First-principles data

* K2Ca2SbBi (P4mm): r²SCAN electron effective mass 0.23 m_0
* CsCdSb (P63/mmc): r²SCAN electron effective mass 0.04 m_0
* Na2La2Se3S (Cm): GGA-PBEsol (remark: doubtful) electron effective mass 0.59 m_0
* SiSbSe3 (R-3): mTASK electron effective mass 0.23 m_0
* Pb3MoO6 (R-3): HSE12s electron effective mass 0.50 m_0
* CdSb2 (Pna21): GAM electron effective mass 0.12 m_0
* Cs2MgI2Cl2 (I4/mmm): r²SCAN electron effective mass 0.42 m_0
* K4CdBi2 (R-3m): SCAN electron effective mass 0.19 m_0